Calculated properties

Calculations on RbCuSe$_4$ (No. 19) (temperature: 300) with r2SCAN+rVV10 yield a r2SCAN BTE lattice thermal conductivity along c at 300 K of 0.44 W/(m·K). Calculations on GeV(BO3)2 (R-3) with r2SCAN+U yield a B$_0$ of 180 GPa. With phonons alone in r2SCAN, at 300 K, we obtain for ScTiN$_2$ (No. 166) (spin-orbit: if heavy) a ρ$_{ph}$(300 K) from r2SCAN with any SOC correction of 15.26 μΩ·cm and a conduction-electron mean free path at 300 K calculated with r2SCAN plus any correction for spin-orbit interaction of 6.8 nm. With HSEsol, we obtain for PbBi$_2$MgTi$_2$O$_9$ (No. 1) an E$_{form}$ of -2.25 eV atom⁻¹. With r²SCAN, we obtain for a (01$\bar{1}$8)-oriented surface of Al$_3$B (No. 166) a WF of 4.11 eV. Calculations on Mn$_2$FeO$_3$ (No. 119) (start: HSE06) with spin-polarised G₀W₀@HSE06 yield a separation between the conduction band edge and the lowest unoccupied d level in G₀W₀ starting from HSE06 of 2.51 eV. With HSE, we obtain for Mg3Ga3N5 (P2/m) an E$_{form}$ of -0.62 eV atom⁻¹. Calculations on Cs$_4$FeRuO$_6$ (No. 13) with Boltzmann equation in the hybrid HSE06 yield a coherence fraction κ$_C$/κ$_L$ at 300 K (HSE06, BTE) of 48.57 % and an average phonon linewidth as a percentage of frequency at 300 K from a BTE calculation at the HSE06 level of 7.80 %. Calculations on W$_2$Si$_3$As$_3$TeS$_3$ (No. 174) (temperature: 300) with r2SCAN+rVV10 yield a κ$_L$ (avg., isotopically pure, 300 K, r2SCAN-BTE) of 44.46 W/(m·K), a 4ph scattering rate Γ$_{4ph}$ normalised by the total rate for heat-carrying modes at 300 K (BTE with r2SCAN force constants) of 7.1 % and a r2SCAN BTE mean free path Λ$_{50}$ at 50% thermal conductivity accumulation at 300 K of 219.0 nm. Calculations on InAl$_3$As$_4$ (No. 121) with MPB, on r2SCAN+rVV10 with the gap of HSE06 yield a minimum wavelength for anomalous GVD in a waveguide of 730 nm. With r²SCAN, we obtain for Sc$_2$Sb$_3$Te (No. 99) a volumetric mass density of 6.39 g cm⁻³, an energy above the lowest-energy combination of other phases of 154 meV/atom, an energy of cohesion of 3.74 eV atom⁻¹ and a DOS(E$_F$) of 0.49 per eV per atom. Calculations on CuAuGaAlTe$_4$ (No. 82) (temperature: 300) with r²SCAN yield a r2SCAN BTE lattice thermal conductivity along c at 300 K of 1.18 W/(m·K). With Boltzmann equation in r2SCAN+rVV10, with Ca's mass set to 173, we obtain for CaAl2Sb2 (R-3m) (temperature: 300, mass of: Ca, mass: 173.0) a coherence fraction κ$_C$/(κ$_P$ + κ$_C$) at 300 K from r2SCAN BTE calculations with one element's mass modified of 1.40 %, a four-phonon scattering fraction for heat-carrying modes at 300 K from the Boltzmann transport equation with r2SCAN and an altered atomic mass for one element of 14.7 %, a phonon mean free path at 50% cumulative lattice thermal conductivity at 300 K (BTE, r2SCAN, one element's mass changed) of 22.7 nm, a κ$_{ph}$,a (300 K, r2SCAN BTE, modified mass for one atomic species) of 5.05 W/(m·K), a κ$_l$,b (300 K, BTE, r2SCAN, mass substitution on one element) of 5.05 W/(m·K) and a κ$_{ph}$ ∥ c (300 K, phonon BTE, DFT-r2SCAN, modified mass for one element) of 4.56 W/(m·K). With r2SCAN+U, we obtain for AlWO$_4$ (No. 12) (temperature: 300, grain: 20) a phonon thermal conductivity in the c direction at 300 K from the BTE with r2SCAN+U force constants of 26.91 W/(m·K). With r2SCAN+rVV10, we obtain for CdI (No. 164) a magnetization M of 0.00 μB per atom. In the lab, AlN (P63mc) shows a thermal conductivity of 180 W/(m K) (substrate ceramic). Calculations on cubic aluminum nitride (No. 216) (temperature: 300) with Boltzmann equation in the hybrid HSE06 yield a mean phonon thermal conductivity at 300 K from Boltzmann transport with the HSE06 hybrid functional of 313.58 W/(m·K), a smallest principal value of the HSE06 BTE lattice thermal conductivity tensor at 300 K of 313.58 W/(m·K), a ratio of largest to smallest principal lattice thermal conductivity at 300 K from the phonon Boltzmann equation at the HSE06 level of 1.00, an average phonon linewidth as a percentage of frequency at 300 K from a BTE calculation at the HSE06 level of 0.20 % and a coherence fraction κ$_C$/κ$_L$ at 300 K (HSE06, BTE) of 1.00 %. With r2SCAN with independent particles and HSE06's gap, we obtain for rubidium niobate (No. 99) a ν$_d$ of 19.2, a polarization-dependent absorption edge shift of 1.30 eV, a high-frequency dielectric constant ε$_∞$ in the independent-particle approximation of 4.72, a photovoltaic efficiency limit for an absorber thickness of 500 nm of 0.3 % and an absorption coefficient at 589 nm of 0.00 per μm. With r2SCAN+U, we obtain for chromium dioxide (No. 60) a rigidity modulus of 125 GPa and a Young's modulus E of 317 GPa. With r2SCAN+rVV10, we obtain for LaBe2B3O8 (P1) a rigidity modulus of 116 GPa and a Young's modulus E of 286 GPa. Calculations on MgMnAl$_2$O$_6$ (No. 146) with r2SCAN+U yield a calculated E$_{gap}$ of 2.41 eV. With r²SCAN, we obtain for TiPdPb (No. 216) (temperature: 300, grain: 50) a r2SCAN BTE lattice thermal conductivity along c at 300 K of 9.12 W/(m·K). Calculations on Rb$_5$O (No. 127) (spin-orbit: if heavy) with r²SCAN yield an electron-phonon resistivity at 300 K along the direction of highest conductivity of 6.64 μΩ·cm, a ρ$_{max}$/ρ$_{min}$ over crystal directions of 3.70, a phonon-limited resistivity at 77 K from the Ziman formula (r2SCAN, including any spin-orbit correction) of 2.87 μΩ·cm, a phonon-limited TCR at 300 K (r2SCAN, including any SOC correction) of 0.344 % per K, a Drude momentum relaxation time of electrons at 300 K in r2SCAN, with any spin-orbit coupling correction included of 56.9 fs and a ħω_p (r2SCAN, incl. any SOC correction) of 2.58 eV. With Boltzmann equation in PET-MAD, on a structure that the potential relaxed and DFT didn't, with Sn's mass set to 72.6, we obtain for ZnGa$_2$SnN$_4$ (No. 121) (temperature: 300, mass of: Sn, mass: 72.6) a direction-averaged lattice thermal conductivity κ$_{lat}$ at 300 K from the phonon BTE with a machine learning potential and one element's atomic mass altered of 80.72 W/(m·K), a lattice thermal conductivity along the most conductive direction at 300 K from the Boltzmann transport equation (machine-learned potential, atomic mass of one element changed) of 80.98 W/(m·K), a smallest eigenvalue of κ$_{lat}$ (MLIP, phonon BTE, T = 300 K, one element's mass altered) of 80.19 W/(m·K), a ratio of maximum to minimum directional lattice thermal conductivity at 300 K from the Boltzmann transport equation with a machine learning potential and a modified atomic mass for one element of 1.01, an isotopically pure κ$_{lat}$ at 300 K (orientational average, phonon BTE, machine-learned force field, mass substitution on one element) of 90.61 W/(m·K) and a MLIP-BTE average phonon linewidth normalized by frequency at 300 K with mass substitution on one element of 0.35 %. With r²SCAN, we obtain for Hf6Al2O (Fm-3m) a V/N of 18.4 Å³ per atom.